Within PBE, AuAgSn8 (C222) (+1.5% biaxial strain in the (001) plane, other dimensions held) (remark: doubtful) is found to have an average DOS within approximately ±0.2 eV of the Fermi level of 0.475 states/eV per atom.

Within optB88-vdW, Nb3MoN4 (Pmm2) (+4.5% uniaxial strain along [010]) is found to have an average DOS within approximately ±0.2 eV of the Fermi level of 0.313 states/eV per atom.

Within GFN1-xTB (tight binding), MoNbSe4 (P-6m2) (at 8 GPa) is found to have an average DOS within approximately ±0.2 eV of the Fermi level of 0.764 states/eV per atom.

CuGaTe2 (P4/mmm) was studied in PBEsol, where its average DOS within approximately ±0.2 eV of the Fermi level equals 0.454 states/eV per atom and its avg. Fermi velocity v<sub>F</sub> equals 7.790 10⁵ m/s.